Calculated properties

With r²SCAN, we obtain for NaCl-type thorium monocarbide a crystallographic density Dx of 10.51 g cm⁻³, a signed distance to the hull of all other phases (positive above) of -2 meV/atom, a cohesive energy Ec of 7.19 eV/atom and an electronic DOS g(EF) of 0.40 per eV per atom. In experiments on it, the density is 10.64 g/cm³ (X-ray density) and the cohesive energy is 7.35 eV per atom (cubic, atomization energy from thermochemical data at 298 K).